Pb-doped polar orthorhombic HfO2 (Pca2₁) with Pb on 6.25% of cation sites and charge-compensating vacancies on 3.12% of O sites (stress-free, one quasi-random Hf30Pb2O62 cell) was studied in r2SCAN (remark: not checked against measurements), where its direction-averaged optical permittivity equals 4.83.
Within LDA, Er-substituted m-phase ZrO2 (P21/c) with an Er cation fraction of 18.8% and a compensating O-vacancy fraction of 4.69% (stress-free, one quasi-random Zr26Er6O61 cell) (remark: not checked against measurements) is found to have a direction-averaged optical permittivity of 5.02.
Y-doped polar orthorhombic HfO2 (Pca2₁) with Y on 12.5% of cation sites and charge-compensating vacancies on 3.12% of O sites (stress-free, one quasi-random Hf28Y4O62 cell) was studied in PBEsol (remark: not checked against measurements), where its direction-averaged optical permittivity equals 4.97.
Within PBEsol, Ge-doped tetragonal ZrO2 (P42/nmc) with 6.25% of the cation sites substituted (clamped to the polar phase's (001) plane at -2% biaxial strain, in its own lowest orientation, one quasi-random Zr30Ge2O64 cell) (remark: not checked against measurements) is found to have a direction-averaged optical permittivity of 5.52.